First-principles data

gaseous TaF3 was studied in PBE0-D3(BJ), where its d_Ta-F (central atom-ligand bond) equals 1.828 Å, its IAO atomic charge at the Ta center equals 1.30 e and its net atomic charge of the central tantalum atom by Bader partitioning equals 2.03 e.

the first-order saddle point on the gas-phase protolysis pathway from TaF5 + HI to TaF4I + HF (singlet pathway) was studied in ωB97X-D3(BJ), where its breaking Ta–F bond length equals 2.06 Å, its breaking-bond Ta-F MBO equals 0.59, its breaking H–I bond length equals 1.82 Å, its breaking-bond H-I MBO equals 0.60, its length of the forming Ta–I bond equals 2.91 Å and its Mayer bond order between the bond-forming Ta and I atoms equals 0.55.

Within ωB97X-D3(BJ), the gas-phase abstraction TaF5 + SiH3 → TaF4 + SiH3F is found to have a length of the reacting Ta–F bond in the first reactant of 1.85 Å, a Mayer bond order of the first reactant's reacting tantalum–fluorine bond of 1.07 and a Hirshfeld partial charge on the Ta atom of the first reactant of 1.04 e.

Within ωB97X-D3(BJ), the prereaction complex for the ligand exchange TaF5(g) + SiH2Cl2(g) → TaHF4(g) + SiHCl2F(g) (multiplicity = 1) is found to have a Ta-F bond length (bond that breaks during the reaction) of 1.90 Å, a Ta-F Mayer bond order (bond broken by the reaction) of 0.92, a Si-H bond length (bond that breaks during the reaction) of 1.47 Å, a Si-H Mayer bond order (bond broken by the reaction) of 0.95, a Ta–H distance (bond formed in the reaction) of 3.68 Å and a MBO(Ta–H) for the bond formed during the reaction of 0.00.